Computed values

CoAl₂ (Fm3̄m, No. 225) / DFT (PBEsol) / lowest zone-center optical phonon frequency (negative if imaginary) 282.8 cm-1